Computed values

Calculations on Cs2TiCl6 (Fm-3m) with r2SCAN+rVV10 yield a mean electron mass of 4.30 m_e.

With r2SCAN, we obtain for RbNaAuH3 (P63/mmc) a mean electron mass of 0.61 m_e.

Calculations on TcRb2Br4Cl2 (No. 139) with r2SCAN+rVV10 yield a mean electron mass of 2.50 m_e.

Calculations on NpPbCsTe3 (No. 11) with r2SCAN+rVV10 yield a mean electron mass of 0.36 m_e.

With r2SCAN, we obtain for CaGeSe2 (No. 123) a mean electron mass of 0.16 m_e.

Calculations on K2EuTa5O15 (Pbam) with r2SCAN yield a mean electron mass of 29.00 m_e.

Calculations on Ag5AsO4Se (No. 129) with r2SCAN yield a mean electron mass of 0.23 m_e.

With r2SCAN+rVV10, we obtain for Ba6Sn7S20 (C2/c) a mean electron mass of 1.10 m_e.